Task: estimate the r2SCAN result for a Zn atom (bonded to 3 O; to 4 O without the defect; 1.76 Å from the defect) at an O vacancy (charge 0; the missing O was bonded to 2 In, 1 Ga and 1 Zn; nearest metals Ga at 1.5 Å, Zn at 1.8 Å, In at 2.0 Å, In at 2.5 Å and Zn at 3.3 Å) in a-InGaZnO4 model prepared by cooling at 3 K/ps (remark: such values missed their lab check; a learned potential made the glass).
Answer: ⁶⁷Zn C_Q 20.2 MHz and quadrupolar asymmetry parameter ηQ 0.79

Q: What does rev-vdW-DF2 give for H atom adsorbed on Mo(110) at a H precoverage of 8.0 nm⁻² (lateral cell area: 1.12 nm²)?
A: The net QTAIM charge on the adsorbate is -0.43 e, the adsorption-induced work function change is 0.01 eV and the upper end of the adsorbate's harmonic vibrational spectrum is 1243 cm^-1.

Q: What does rev-vdW-DF2//r2SCAN+rVV10 give for the reaction Hf* + 4 F* + 2 Zn(C2H5)2(g) → Hf vacancy + HfF2(C2H5)2(g) + 2 ZnF(C2H5)(g) at a top Hf atom (originally bonded to 6 F) on a-HfF4 (A = 1.39 nm² per surface cell) (remark: r2SCAN+rVV10 missed its lab check on which materials etch; one site of one small amorphous model)?
A: The total reaction energy per atom removed is 4.41 eV.

Q: What does PBEsol ΔSCF on r2SCAN+rVV10 geometries give for a W atom (in C10H24N3W; bonded to 3 N, and to O of the surface) of the adsorbed product of the step O-H* + W(NtBu)2(NMe2)2 → O-W(NtBu)2(NMe2)* + HNMe2 on α-cristobalite SiO2(101) surface with 4.9 single silanol groups per nm² (coverage 0.61 × 10¹⁴ cm⁻²) (remark: not checked against measurements; the product may have lower forms; less sure for a transition metal in a compound)?
A: The core-level W 4f7/2 binding-energy shift (relative to W bonded to 4 N in gaseous W(NtBu)2(NMe2)2) is 0.85 eV.

Task: estimate the HSE06 result for H_i in a-Ga-Zn-O (Ga:Zn = 2:1) (168-atom supercell, sample 8, EF at the CBM, referenced to ½H2) (remark: a learned potential made the glass; not checked against measurements; includes a lasting rearrangement of the glass).
Answer: E_form at the most stable site (OH beside 2 trapped e⁻, q = -1) -0.15 eV

Task: estimate the HSE06 result for the Ir_Hf defect in monoclinic HfO2 (space group P2_1/c, No. 14) (remark: a charge may not be stable; the carriers may be the host's own).
Answer: most positive stable charge 3 e

Task: estimate the PBEsol ΔSCF on r2SCAN+rVV10 geometries result for a C atom (bonded to 3 H and N; one of 3 alike) of intact adsorbed NMe3 on bare W(110) (coverage 0.88 per nm²) (remark: its lab check passed, but had no case like this).
Answer: binding energy Eb of the carbon 1s level with respect to the Fermi energy after calibration to one experimental line 285.60 eV

Task: estimate the r2SCAN-D4//ωB97X-D3(BJ) result for gaseous Ti(NEt2)2⁻ (doublet, anion of: bis(diethylamido)titanium).
Answer: electronic spin-state splitting E_quartet − E_doublet 0.12 eV

Q: What does rev-vdW-DF2 give for SiF4 on Si-terminated tetragonal MoSi2(112) with 14.5 preadsorbed F atoms per nm² (lateral cell area: 1.24 nm²) (remark: this method missed its lab check on clean surfaces; the surface itself rearranges; the layer rearranges into a lower form than its reference; the layer has a lower arrangement that the search missed; may include a further rebuilding of the surface)?
A: The Ead (negative = bound) is -0.33 eV and the change in adsorption energy relative to the clean surface (positive = weaker binding) is -0.11 eV.

Q: What does HSE06 (relaxed in HSE06) give for a single H2O inserted into amorphous In-Ga-Zn oxide (1:2:1 cation ratio) as an intact molecule or an OH pair (Fermi level at the conduction band minimum, against water vapour) (remark: a learned potential made the glass; not checked against measurements, and a related check on crystals missed; without dispersion)?
A: The standard deviation over sites beside voids of the formation energy (charge 0, as two hydroxyls) is 0.28 eV and the standard deviation over sites beside voids of the formation energy (charge 0, as a whole molecule) is 0.20 eV.

Task: estimate the r2SCAN result for B substituting for Si at the coincidence interface of B20 CoSi(001) with O-terminated α-quartz SiO2(0001) (one solute atom per 1.54 nm², matched at 8:7 surface cells, rotated by 0°, SiO2 strained by 2.9% and 1.8%) (remark: not checked against measurements; an idealized interface, with no sites tried inside the SiO2; the partner has distorted; the host has moments that may be an artifact; the interface was relaxed in a higher electronic state).
Answer: segregation energy at the most stable site, relative to a substitutional site in bulk CoSi (negative = favorable segregation) -1.26 eV

Task: estimate the harmonic transition-state theory on optB88-vdW//rev-vdW-DF2 result for the reaction Ni(tmeda)Cl2* + SiI3* → Ni(tmeda)Cl* + SiClI3* on Ni/Si-terminated NiSi(111) (tmeda: tetramethylethylenediamine) (remark: the same calculation in rev-vdW-DF2 missed its lab check on barriers; the path may rise further; only an estimate, as no saddle converged).
Answer: base-10 logarithm of the per-site forward rate constant in s⁻¹ at 200 °C and unit coverages 5.9, base-10 logarithm of the per-site forward rate constant in s⁻¹ at 300 °C and unit coverages 6.9, base-10 logarithm of the per-site forward rate constant in s⁻¹ at 400 °C and unit coverages 7.7 and 300 °C reverse rate constant per site at unit coverages, log10(k/s⁻¹) 6.4

Task: estimate the PBEsol result for Y-doped wurtzite Al0.75Sc0.25N with Y on 2.08% of cation sites (zero pressure, one Al35Sc12YN48 SQS) (remark: the same calculation in r2SCAN+rVV10 missed its lab check).
Answer: thickness-extensional coupling factor squared, k_t² 17.8 %

Q: What does RPBE//rev-vdW-DF2 give for CH3CH(CH3)C(CH3)CH3 adsorbed on the Ru (10-15) facet (remark: the same calculation in rev-vdW-DF2 missed its lab check)?
A: The reaction energy of formation from gaseous CH4 and gaseous H2 is 4.97 eV.

Q: What does PBEsol (partly with r2SCAN force constants) + T-matrix and Boltzmann transport give for V_O in rutile SnO2 (space group P4_2/mnm, No. 136) (charge state +2, free-carrier scattering neglected, defect concentration 1 × 10²⁰ cm⁻³, directionally averaged) (remark: the same calculation in r2SCAN missed its lab check on dopants that give free carriers; the defect's scattering is probably a little low; a lower structure may have been missed; this charge state may not be the stable one)?
A: The κph at T = 200 K is 40.8 W/mK, the κph at T = 400 K is 21.4 W/mK and the κph at T = 600 K is 14.5 W/mK.

Q: What does r2SCAN+rVV10 give for (Gd,Ce):Hf0.5Zr0.5O2, tetragonal P42/nmc, 12.5% Gd plus 6.25% Ce cation-site substitution with compensating vacancies on 3.12% of O sites (zero pressure, one Hf13Zr13Gd4Ce2O62 SQS) (remark: this method missed its lab check; the polar phase is strongly distorted; a more distorted form of the stress-free polar phase is lower; the tetragonal cell is distorted, and is tetragonal only on average; nearer to cubic than to tetragonal)?
A: The energy relative to the polar orthorhombic Pca2_1 phase is -40.7 meV per formula unit.

Task: estimate the B2GP-PLYP-D3(BJ)//ωB97X-D3(BJ) result for the reaction B(NH3)(g) → B(g) + NH3(g) (remark: not checked against measurements; the neutral has a lower form).
Answer: bond dissociation energy D_0 0.51 eV

Q: What does r2SCAN give for interstitial H near the GeO2/Ge(001) interface (1.7 Å into the amorphous GeO2 from interface 1, bonded to 1 O at charge +1, bonded to 1 H at charge -1, Fermi level at the VBM of Ge, against H2 molecules) (remark: one site in one model; the H stays a proton, with its electrons on the stack's own atoms; not checked against measurements)?
A: The ΔEf, charge state 0 is 0.63 eV.

Task: estimate the PBE0-D3(BJ)/SMD//B3LYP-D4 result for the breaking of the Si-O bond in Si(OH)3-OH with HF2⁻ as the aqueous etching species (1 further explicit water, etchant at 1 mol/L, associative path) (remark: this method missed its lab check; with so few waters the separated reactants lie too high, so the etchant seems too reactive).
Answer: ΔG‡(25 °C, largest rise from reactants or any earlier minimum) 42.9 kJ/mol and log10 k (Eyring, per bond, k in s⁻¹, 25 °C, 1 M etchant) 5.3

Q: What does r2SCAN give for a Ga atom (bonded to 5 O; 3.96 Å from the defect) at an O vacancy holding two H (charge +2; as one H on metal and a hydroxyl; the missing O was bonded to 3 In; nearest metals In at 1.8 Å, In at 2.5 Å, In at 2.7 Å, Zn at 3.3 Å and In at 3.5 Å) in amorphous indium gallium zinc oxide with an atomic ratio of In:Ga:Zn = 3:1:1 (remark: not checked against measurements; a learned potential made the glass; without the cell's charged background, about 0.2 eV higher per unit of positive charge; with the core hole its sign may differ)?
A: The initial-state Ga 1s binding energy relative to the average for gallium in the defect-free film is 0.07 eV and the defect-induced initial-state shift in the Ga 1s binding energy of the same atom is 0.04 eV.

Q: What does LAK on r2SCAN geometries give for an O atom (bonded to 1 In and 2 Ga; 3.99 Å from the defect) at an O vacancy (charge 0; the missing O was bonded to 3 In; nearest metals In at 1.8 Å, In at 2.0 Å, In at 2.0 Å, Ga at 3.2 Å and In at 3.6 Å) in a-InGaO (In:Ga = 1:1) (remark: such values missed their lab check; a learned potential made the glass)?
A: The ¹⁷O C_Q is 5.85 MHz.

Q: What does HSE06+rVV10 on r2SCAN+rVV10 geometries give for one Ni atom on free-standing monolayer 1H-WS2 with two S vacancies, one in each face and as close as they can be (remark: the same calculation in r2SCAN+rVV10 missed its lab check)?
A: The E_sheet + E_free atom − E_sheet+atom at the most stable site is 3.26 eV, the saddle-point energy for permeation relative to the free atom is -0.20 eV, the energy relative to an adatom on the pristine sheet at its deepest site is -1.18 eV and the saddle-point energy for permeation through the sheet, relative to an adatom on the pristine sheet is 1.88 eV.

Q: What does ωB97M-V without VV10//ωB97X-D3(BJ) give for gaseous Ir(OMe)3 (name: trimethoxoiridium) (remark: not checked against measurements)?
A: The mean static electronic polarisability is 14.1 Å^3.

Q: What does HSE06 (partly with r2SCAN force constants) + T-matrix and Boltzmann transport give for the P_Al defect in alpha-Al2O3 (charge state 0, defect concentration 1×10²⁰ cm⁻³, orientational average) (remark: the same calculation in r2SCAN missed its lab check)?
A: The phonon thermal conductivity at room temperature with mean free paths limited to 20 nm by boundary scattering is 10.7 W/mK, the phonon thermal conductivity at room temperature with mean free paths limited to 100 nm by boundary scattering is 17.1 W/mK and the phonon thermal conductivity at room temperature with mean free paths limited to 1000 nm by boundary scattering is 25.2 W/mK.